DFT results

Within optB88-vdW, a neutral Ti-on-Rh antisite (site 2 of 3) in ScTi4Rh5 in P4/mmm (40-atom cell, from the pure elements) (remark: doubtful: it includes the strain energy of another functional's geometry) is found to have a formation energy E$_{f}$ of 1.82 eV.

A neutral Mn vacancy (next to 2 Al, 6 Mn and 6 V) in V5Mn6Al in Immm (24-atom cell, from the pure elements) was studied in PBEsol, where its formation energy E$_{f}$ equals 2.37 eV.